Computed values

We ran PET-OMAD-S+D3(BJ) (machine-learned potential) on trigonal hafnium tungsten selenide HfW₂Se₈ [P-3m1, No. 164] and found that its lowest optical phonon at the zone centre (negative if imaginary) is 13.60 cm⁻¹.
We ran rVV10 on monoclinic Ge₃S₄Te₂ [C2/m, No. 12] and found that its lowest optical phonon at the zone centre (negative if imaginary) is 24.58 cm⁻¹.